Calculations on a free-standing (101) film of 6 cation layers cut from rutile (P42/mnm) GeO2 (2×1 cell, with 1 × (O replaced by 2 Cl) on each face per 46 Å² cell) with r2SCAN+rVV10 (remark: not checked against measurements) yield a change from the bulk in the spacing between cation layers 1 and 2 (counted from the face with the higher vacuum level) of 0.5 %, a change from the bulk in the spacing between cation layers 2 and 3 (counted from the face with the higher vacuum level) of 0.1 %, a change from the bulk in the spacing between cation layers 3 and 4 (counted from the face with the higher vacuum level) of 0.0 %, a change from the bulk in the spacing between cation layers 4 and 5 (counted from the face with the higher vacuum level) of 0.3 % and a change from the bulk in the spacing between cation layers 5 and 6 (counted from the face with the higher vacuum level) of -0.8 %. Calculations on a free-standing (111) film of 8 cation layers cut from non-polar orthorhombic (Pbcn) Hf0.5Zr0.5O2 (indexed on a 4.9 × 5.7 × 5.2 Å cell, Hf and Zr in alternate planes, bare) with r2SCAN+rVV10 (remark: this method missed its lab check; it may have no barrier to the lower form; only metastable) yield a change from the bulk in the spacing between cation layers 1 and 2 (counted from the face with the higher vacuum level) of -0.1 %, a change from the bulk in the spacing between cation layers 2 and 3 (counted from the face with the higher vacuum level) of 0.4 %, a change from the bulk in the spacing between cation layers 3 and 4 (counted from the face with the higher vacuum level) of 0.1 %, a change from the bulk in the spacing between cation layers 4 and 5 (counted from the face with the higher vacuum level) of 0.1 %, a change from the bulk in the spacing between cation layers 5 and 6 (counted from the face with the higher vacuum level) of 0.1 % and a change from the bulk in the spacing between cation layers 6 and 7 (counted from the face with the higher vacuum level) of 0.1 %.